Task: estimate the r2SCAN+rVV10 result for a Si dangling bond (backed by two N and one O) near the interface of Si4O5N2 on Si(001) (1.9 Å into the amorphous Si4O5N2 from interface 1, total charge 0, reaction: Si-F + H2O → Si-OH + HF) (remark: one path at one site in one model; not checked against measurements).
Answer: IS energy vs. isolated neutral passivated site + H2O(g) -0.61 eV, energy of the activated complex (ref. charge-neutral passivated site alone and free H2O) 1.34 eV and energy of the final state with respect to the neutral passivated site alone and a free H2O molecule -0.32 eV